First-principles data

formula & space group & theory & remark & calculated band gap [eV] & experiment \\
\hline
trigonal Li2PaBr6 & P-31m, no. 162 & DFT-HSE06 & - & 3.33 & - \\
monoclinic LiCuO2 & C2/m, no. 12 & DFT-HSE06 & - & 2.32 & - \\
orthorhombic germanium monosulfide & P212121, no. 19 & DFT-HSE06 & - & 1.75 & GeS (phase not stated): band gap = 1.65 eV (direct) \\
half-Heusler HfIrBi & - & DFT-HSE06 & - & 0.06 & - \\
tetragonal HoPt2Si2 & P4/nmm, no. 129 & DFT-r2SCAN & 4f levels left out & 0.00 & - \\
cubic Ce4ZnSe3 & Pm-3m, no. 221 & DFT-HSE06 & - & 0.00 & - \\
hexagonal MgNi3Si2 & P6/mmm, no. 191 & DFT-HSE06 & - & 0.00 & - \\
Pb4MnS5 & I4 & DFT-HSE06 & - & 1.50 & - \\
CaPb2I6 & R-3m & r²SCAN+rVV10 & - & 2.73 & - \\
monoclinic U2Np3ScP6 & C2/m, no. 12 & DFT-HSE06 & - & 0.00 & - \\
orthorhombic ScSnSe3 & Cmc21, no. 36 & DFT-HSE06 & - & 0.00 & - \\
monoclinic GeSi2S6 & C2/c, no. 15 & DFT-HSE06 & - & 2.77 & - \\
monoclinic In2TiTa2Se6 & C2/m, no. 12 & r²SCAN+rVV10 & - & 0.00 & - \\
α-magnesium sesquicarbide & - & DFT-HSE06 & - & 2.42 & - \\
Yb2ScNbO6 & Fm-3m & DFT-HSE06 & - & 1.93 & - \\
monoclinic NbTe3O9 & Cc, no. 9 & DFT-HSE06 & - & 1.43 & - \\
tetragonal Mg30CoFeO32 & P4/mmm, no. 123 & r²SCAN+U & - & 2.43 & - \\
orthorhombic Na2ZnRhF7 & Imma, no. 74 & DFT-HSE06 & - & 4.40 & - \\
K3UF7 & I41/a & DFT-HSE06 & - & 3.77 & - \\
Sn2P2S6 & P21/c & GW (G0W0 from r²SCAN) & - & 2.82 & - \\
BaPo(BO3)2 & R-3 & DFT-r2SCAN & - & 3.94 & - \\
rhombohedral ScHf3Zr3N8 & R-3m, no. 166 & DFT-r2SCAN & - & 0.00 & - \\
LaFeZr2N4 & Cmcm & DFT-HSE06 & - & 0.00 & - \\
orthorhombic zirconium diiodide & Pmn21, no. 31 & DFT-HSE06 & - & 0.67 & band gap = 0.1 eV (β (WTe2 type), approximate, electrical) \\